formula	symmetry	case	experiment	method	remark	surface energy [J/m²]
CoFeCaAs2	I-4m2	(100) slab, 3.9 Å film	-	MACE-MPA-0 (machine-learned potential)	-	1.11
B1 PbS	-	(110) slab, 14.6 Å film	-	PET-OMAD-S (machine-learned potential)	-	0.50
niccolite (NiAs)	-	(10-10) slab, 9.5 Å film	-	r²SCAN+rVV10	doubtful: it includes the strain energy of another functional's geometry	1.15
rutile TiO2	-	(100) slab, 11.5 Å film	TiO2 (rutile, P42/mnm): mean surface energy 2.2 J/m² (anhydrous surface)	r²SCAN	doubtful: it includes the strain energy of another functional's geometry	1.00
InSc2	P6_3/mmc	(11-20) slab, 5.0 Å film	-	MACE-MPA-0 (machine-learned potential)	-	0.94
body-centered cubic Mo	-	(001) slab, 9.4 Å film	Mo (Im-3m): mean surface energy 1.96 J/m² (at melting point)	PBEsol	-	3.51
B1 AlN	-	(110) slab, 21.5 Å film	-	PBE	doubtful: it includes the strain energy of another functional's geometry	3.17
Ga5P4As	Imm2	(100) slab, 7.9 Å film	-	PW91	doubtful: it includes the strain energy of another functional's geometry	0.71
IrSi2	Fm-3m	(111) slab, 9.8 Å film	-	LDA	doubtful: it includes the strain energy of another functional's geometry	1.33
Mo4W	Fmmm	(010) slab, 8.9 Å film	-	PBEsol	-	3.18
BaSe2	C2/c	(010) slab, 4.8 Å film	-	r²SCAN+D3(BJ)	-	0.54
Na3PS4	I-43m	(001) slab, 10.4 Å film	-	PBEsol	-	0.31
NbZrTa2HfC5	Imm2	(010) slab, 6.8 Å film	-	MACE-MPA-0 (machine-learned potential)	-	1.95
GaAl2Sb3	Imm2	(010) surface, 13.1 Å film	-	LAK	doubtful: it includes the strain energy of another functional's geometry	0.68
chalcopyrite CuAlS2	I-42d	(110) surface, 3.8 Å film	-	PET-MAD-S 1.6 (machine-learned potential)	-	0.50
HfSiO	P4/nmm	(100) surface, 8.2 Å film	-	MACE-MPA-0 (machine-learned potential)	-	1.20